Computed values

We ran r2SCAN with spin–orbit coupling on ZrTaCo2 (space group Amm2) and found that its magnetic anisotropy constant is 0.91 MJ/m³ and its magnetic anisotropy energy is 0.17 meV per magnetic atom.
When Mn replacing Cu in Cu2SiTe3 (space group Cc) (Wyckoff 4a (0.01, 0.25, 0.5), at the chemical potential limit that most favors the defect) is calculated with r2SCAN+rVV10 with HSE06 band edges, the formation energy with Fermi level in mid gap is 0.98 eV.
When BaV6Se8 (space group R-3) is calculated with DFT-r2SCAN (remark: With all its spins parallel, the crystal lies 142 meV per spin above this order in r2SCAN, which is far more than in the model. So its spins don't follow the model, and none of these values can be relied on), the Neel temperature is 280 K, the mean field temperature is 562 K, the Curie Weiss temperature is 14 K and the fastest magnon speed is 23 km/s.
We ran DFT-r2SCAN on GeV2O4F2 (space group Pnma) and found that its Neel temperature is 69 K, its magnon bandwidth is 52 meV and its slowest magnon speed is 5.5 km/s.